Calculated properties

optB88-vdW//rev-vdW-DF2 run on adlayer of CH3 on the Al termination of NiAl(100), surface cell area 1.0 nm² (remark: not checked against measurements) finished: average adsorption energy per adsorbate at a coverage of 1.0 nm⁻² (negative if bound) = -2.72 eV, average adsorption energy per adsorbate at a coverage of 6.0 nm⁻² (negative if bound) = -2.66 eV, average adsorption energy per adsorbate at a coverage of 7.0 nm⁻² (negative if bound) = -2.61 eV, average adsorption energy per adsorbate at a coverage of 8.0 nm⁻² (negative if bound) = -2.56 eV, average adsorption energy per adsorbate at a coverage of 9.0 nm⁻² (negative if bound) = -2.49 eV, average adsorption energy per adsorbate at a coverage of 10.0 nm⁻² (negative if bound) = -2.30 eV
r2SCAN+rVV10//rev-vdW-DF2 run on NO adlayer on the Rh(100) surface, surface cell area 1.16 nm² finished: average adsorption energy per adsorbate at a coverage of 12.0 nm⁻² (negative if bound) = -2.57 eV, average adsorption energy per adsorbate at a coverage of 13.8 nm⁻² (negative if bound) = -2.45 eV